{"compound": "N_O with added H near the a-Al2O3/a-InGaZn4O7 interface", "system": "6.4 Å into the amorphous InGaZn4O7 from interface 1", "method": "TASK", "remark": "one site in one model; shallow levels aren't counted; includes a wider rearrangement of the stack; a more oxidized form may be more stable", "stable charge state at the VBM of amorphous InGaZn4O7 [e]": 6}